Simulation summary

Y5As4Se (Immm) | r2SCAN meta-GGA | plasma frequency ω_p: 3.35 eV | √⟨v_F²⟩: 7.62 ×10⁵ m/s | ρλ: 34.4 ×10⁻¹⁶ Ω m² | ω_p,min: 3.01 eV | ħω_p (max): 3.66 eV | ρ_0λ along the best axis: 28.9 ×10⁻¹⁶ Ω m²
rhombohedral Bi2 In1 Te4 (R-3m, No. 166) | r²SCAN+rVV10 | plasma frequency ω_p: 2.53 eV | √⟨v_F²⟩: 4.17 ×10⁵ m/s | ρλ: 33.5 ×10⁻¹⁶ Ω m² | ω_p,min: 2.29 eV | ħω_p (max): 2.94 eV | ρ_0λ along the best axis: 24.8 ×10⁻¹⁶ Ω m²
rhombohedral Al1 Ga2 La1 Pd4 (R-3m, No. 166) | r2SCAN meta-GGA | plasma frequency ω_p: 5.30 eV | √⟨v_F²⟩: 6.21 ×10⁵ m/s | ρλ: 11.7 ×10⁻¹⁶ Ω m² | ω_p,min: 3.75 eV | ħω_p (max): 5.92 eV | ρ_0λ along the best axis: 9.33 ×10⁻¹⁶ Ω m²
tetragonal Ca1 Ir1 Sb2 (P4/nmm, No. 129) | r2SCAN meta-GGA | plasma frequency ω_p: 4.84 eV | √⟨v_F²⟩: 7.73 ×10⁵ m/s | ρλ: 18.4 ×10⁻¹⁶ Ω m² | ω_p,min: 2.22 eV | ħω_p (max): 5.71 eV | ρ_0λ along the best axis: 13.9 ×10⁻¹⁶ Ω m²
CoRh5Ga4 (P4/mmm) | r2SCAN meta-GGA | plasma frequency ω_p: 2.90 eV | √⟨v_F²⟩: 4.28 ×10⁵ m/s | ρλ: 28.7 ×10⁻¹⁶ Ω m² | ω_p,min: 2.08 eV | ħω_p (max): 3.24 eV | ρ_0λ along the best axis: 24.5 ×10⁻¹⁶ Ω m²
monoclinic Al1 Ga3 Mg3 (C2/m, No. 12) | r2SCAN meta-GGA | plasma frequency ω_p: 4.95 eV | √⟨v_F²⟩: 8.31 ×10⁵ m/s | ρλ: 17.5 ×10⁻¹⁶ Ω m² | ω_p,min: 3.65 eV | ħω_p (max): 5.94 eV | ρ_0λ along the best axis: 13.0 ×10⁻¹⁶ Ω m²
tetragonal Al2 Fe1 Ni1 Pt2 Ti2 (P-4m2, No. 115) | r2SCAN meta-GGA | plasma frequency ω_p: 3.43 eV | √⟨v_F²⟩: 3.53 ×10⁵ m/s | ρλ: 15.3 ×10⁻¹⁶ Ω m² | ω_p,min: 3.41 eV | ħω_p (max): 3.47 eV | ρ_0λ along the best axis: 14.9 ×10⁻¹⁶ Ω m²
orthorhombic Ca1 Ga4 La1 (Immm, No. 71) | r2SCAN meta-GGA | plasma frequency ω_p: 2.51 eV | √⟨v_F²⟩: 3.68 ×10⁵ m/s | ρλ: 31.6 ×10⁻¹⁶ Ω m² | ω_p,min: 1.85 eV | ħω_p (max): 3.10 eV | ρ_0λ along the best axis: 21.5 ×10⁻¹⁶ Ω m²
In2Cr2F7 (Cmmm) | r²SCAN+U | plasma frequency ω_p: 2.09 eV | √⟨v_F²⟩: 4.00 ×10⁵ m/s | ρλ: 45.4 ×10⁻¹⁶ Ω m² | ω_p,min: 0.20 eV | ħω_p (max): 3.53 eV | ρ_0λ along the best axis: 15.8 ×10⁻¹⁶ Ω m²
HfPd2Au (P4/mmm) | r2SCAN meta-GGA | plasma frequency ω_p: 4.86 eV | √⟨v_F²⟩: 7.06 ×10⁵ m/s | ρλ: 15.1 ×10⁻¹⁶ Ω m² | ω_p,min: 4.24 eV | ħω_p (max): 5.14 eV | ρ_0λ along the best axis: 13.3 ×10⁻¹⁶ Ω m²
tetragonal silver tin diselenide (P4/mmm, No. 123) | r2SCAN meta-GGA | plasma frequency ω_p: 5.05 eV | √⟨v_F²⟩: 6.79 ×10⁵ m/s | ρλ: 13.5 ×10⁻¹⁶ Ω m² | ω_p,min: 4.50 eV | ħω_p (max): 6.00 eV | ρ_0λ along the best axis: 10.2 ×10⁻¹⁶ Ω m²
cubic O6 Rb1 Te2 (Fd-3m, No. 227) | r2SCAN meta-GGA | plasma frequency ω_p: 1.45 eV | √⟨v_F²⟩: 6.06 ×10⁵ m/s | ρλ: 150 ×10⁻¹⁶ Ω m²